RPBE//rev-vdW-DF2 run on surface reaction CH2C(CH)O_ads → CH2C(C)O_ads + H_ads on single-crystal Ru(10-11) finished: reaction barrier measured from the adsorbed reactant = 0.38 eV